First-principles data

A (11-20) film of TaB2 (about 9 Å thick, with Mn for the outermost Ta) was studied in PW91, where its work function equals 5.36 eV.
A (110)-oriented surface of L21 NbRu2Al (6.4 Å thin film) was studied in vdW-DF-cx, where its work function equals 4.43 eV.
Within DFT-r2SCAN, a (11-20)-oriented surface of hexagonal CoFe (P-6m2) (6.2 Å thin film) is found to have a work function of 4.17 eV.
A (100)-oriented surface of orthorhombic ZrPtGe2 (Pmn21) (8.2 Å thin film) was studied in SCAN, where its work function equals 4.20 eV.
Within RPBE, a (0001)-oriented surface of hexagonal Mg3Cd (P63/mmc) (5.1 Å thin film) is found to have a work function of 3.18 eV.
The (11-20) surface of TiNbN2 (P-6m2) (5.8 Å film) was studied in DFT-PBE, where its work function equals 3.51 eV.
A (100)-oriented surface of monoclinic ZrTiGe2Si2 (C2) (10.9 Å thin film) was studied in optB86b-vdW, where its work function equals 4.20 eV.
Within LDA+U, a nanosheet of tetragonal CuSnO2 (P4mm) (2L) (remark: doubtful) is found to have a work function of 5.43 eV.
A (110)-oriented surface of tetragonal SrPd2BiP (I4mm) (6.6 Å thin film) was studied in optB88-vdW, where its work function equals 3.69 eV.
A (11-20)-oriented surface of rhombohedral HfZrRu2Sb2 (R3m) (6.6 Å thin film) was studied in DFT-PBE (remark: doubtful: the cell's symmetry or starting geometry may have kept it from a lower structure), where its work function equals 3.66 eV.
A (100) thin film of InSb (indium(III) antimonide) (≈12 Å thick, Sb → N substitution at the outermost Sb sites) was studied in rev-vdW-DF2 (remark: doubtful), where its work function equals 4.61 eV.
Within r²SCAN+D4, the (110) surface of NaBi (P4/mmm) (19.2 Å film) is found to have a work function of 3.11 eV.